DFT results

Q: What does r2SCAN give for La5Sc2Mg in I4mm?
A: The Mg quadrupolar coupling magnitude is 1.17 MHz and the highest Mg NQR frequency is 0.352 MHz.

Task: estimate the r2SCAN result for Pd₃MgO₆ in Cmmm.
Answer: single-crystal elastic constant C11 333 GPa, single-crystal elastic constant C12 137 GPa, single-crystal elastic constant C13 115 GPa, single-crystal elastic constant C22 347 GPa, single-crystal elastic constant C23 131 GPa and single-crystal elastic constant C33 310 GPa

Q: What does r2SCAN give for BiAu₄Ag in F4̄3m?
A: The volume-normalized absorption cross section of a small nanosphere in water (400–700 nm) is 18 μm²/μm³ and the volume-normalized absorption cross section of a small nanosphere in water (700–1350 nm) is 6.0 μm²/μm³.

Task: estimate the r2SCAN result for Ti5Ru4Au in P4/mmm.
Answer: Ti 3d PDOS at EF (states/eV/Ti atom) 0.60, Ru 4d PDOS at EF (states/eV/Ru atom) 0.17 and Au 5d PDOS at EF (states/eV/Au atom) 0.15

Task: estimate the r2SCAN result for In₂SrN₂ in P6₃/mmc.
Answer: shortest In–N bond length 2.28 Å and shortest Sr–N bond length 2.63 Å

Task: estimate the r2SCAN result for ScMgNi in Cmcm.
Answer: real part of the dielectric function at 633 nm -8.8 and imaginary dielectric function ε2(633 nm) 19

Q: What does r2SCAN give for VNiZn2 in P4mm?
A: The CIELAB lightness is 80, the a* (CIELAB colour) is -4, the yellowness (b*) is 0.00 and the C* is 4.

Task: estimate the r2SCAN result for Ni₅Ce in P6/mmm.
Answer: product of resistivity and electron mean free path along the least favourable axis 15.8 ×10⁻¹⁶ Ω m² and transport spin polarization 17 %

Task: estimate the r2SCAN+U result for Cu₂CoMn₃P₆O₂₄ in P1.
Answer: distance to the convex hull 57 meV/atom and crystallographic density Dx 3.65 g/cm³

Task: estimate the r2SCAN result for AlGa₂Mg in P4/mmm.
Answer: Ga 4s PDOS at EF (states/eV/Ga atom) 0.12, Ga 4p PDOS at EF (states/eV/Ga atom) 0.29 and Al 3p PDOS at EF (states/eV/Al atom) 0.25

Task: estimate the r2SCAN result for Gd3Y5O12 in P1.
Answer: slope of Eg versus pressure 14.7 meV/GPa, calculated change in band gap per unit volumetric strain -2.15 eV, calculated derivative of the smallest direct gap with respect to ln V -2.60 eV, d(log moment)/d(log volume) 0.02 and K 146 GPa

Q: What does r2SCAN give for Pt₇Ca₄Ge₆ in Im3̄m?
A: The N(EF) is 0.40 per eV per atom.

Task: estimate the r2SCAN shifted to the HSE06 gap result for CuZnO₅As in Pnnm.
Answer: na(589 nm) 3.23, index of refraction for b-polarized light (589 nm) 2.25 and n (E ∥ c, λ = 589 nm) 2.70

Q: What does r2SCAN+rVV10 shifted to the HSE06 gap give for Ag₂Na₃KSb₂ in Pm?
A: The calculated energy difference ΔE (absorption onset minus band gap) is 0.43 eV, the photon energy at which the direct absorption coefficient reaches 10 μm⁻¹ is 1.80 eV, the 589 nm absorption coefficient due to k-conserving transitions is 26 per μm and the theoretical maximum power conversion efficiency of a 0.5 μm thick solar cell from direct absorption is 20.9 %.

Q: What does r2SCAN give for Ru₂MgCa₂ in Immm?
A: The average Bader charge of Ca is 1.29 e, the average Bader charge of Mg is 1.32 e and the average Bader charge of Ru is -1.95 e.

Q: What does r2SCAN+U give for NpCs₂Br₆ in Fm3̄m (remark: One compound that might be among its lowest competing phases, CsNp2Br7 (structure by analogy, space group Pnma, with 40 atoms in its primitive cell), went uncalculated, so the energy above the hull may be too low)?
A: The distance to the convex hull is 0.0 meV/atom.